DFT results

formula & system & functional & remark & result \\
\hline
Si(100)-(2×1), with one H on each dimer atom & etch step (*Si)2(*SiH)SiH + F2(g) → (*Si)2SiHF + *SiHF (F2 breaking the Si-Si dimer bond; biaxially strained by -2%), 1.14 nm² cell & HSE06-D3(BJ)//r2SCAN+rVV10 with a ωB97M-V cluster correction & not checked against measurements; the molecule's second half may instead land elsewhere or escape & energy of the product state with respect to the non-interacting reactants -7.92 eV \\
clean (001) face of ZrO$_{2}$ in the monoclinic phase & etch step *ZrCl2 + HCl(g) → *ZrCl2-Cl + H (on 1 O), where Cl is shared with Zr (HCl splitting its H-Cl bond; once the site has reacted with 2 HCl), 1.07 nm² supercell & rev-vdW-DF2//r2SCAN+rVV10 & not checked against measurements; the surface is metastable, as it has a lower form & energy of the product state with respect to the non-interacting reactants -1.19 eV; energy of the same dissociation relative to the separated reactants, product in its lowest-energy structure found even if bonded otherwise than in the equation -1.21 eV \\
the reaction Rh(acac)(cod)* → Rh(CH3C(O)CHC(CH2)O)(cod)* + H* on Rh(100) & acac: acetylacetonate, cod: 1,5-cyclooctadiene & r2SCAN+rVV10//rev-vdW-DF2 & this method puts whole depositions too far uphill; a bond is so stretched that an adsorbate may be little more than its pieces & energy change of the surface reaction, each species adsorbed on its own -0.35 eV \\
amorphous Si3N4 with 4.3 NH2 and 4.3 NH per nm² & etch step (*N)2(*NH)Si(NH2) + HF(g) + H2O(g) → (*N)2SiF(NH2)···*NH2 + H2O(g) (HF adding across the Si-N back bond (to *NH), with H2O as the proton's relay), at the Si that starts bonded to N at 1.71, N at 1.71, N at 1.81 and N at 1.85 Å, 1.16 nm² cell & r2SCAN+rVV10 & not checked against measurements; its edge-sharing tetrahedra may be unusually reactive; one patch of a glass that a learned potential made; one site of one small amorphous model; other bonds change too; the surface is metastable, as it has a lower form & relative energy of the separated products (separated reactants = 0) -2.88 eV \\